{"formula": "a-Si2N2O surface with 1.7 NH2 nm⁻², 3.4 OH nm⁻² and 3.4 NH nm⁻²", "case": "reaction Ru(tmm)(CO)3 → Ru(tmm)(CO)2* + CO (Ru(tmm)(CO)3 = tricarbonyl(trimethylenemethane)ruthenium), in-plane cell area 1.18 nm²", "xc": "r2SCAN+rVV10", "remark": "one patch of a glass that a learned potential made; the slab has a lower form", "Ru–O separation at the saddle point for the bond that forms [Å]": 2.64, "dTS(Ru–C) of the bond cleaved in the reaction [Å]": 2.59, "minimum possible magnitude of the transition state's imaginary frequency [cm^-1]": 122}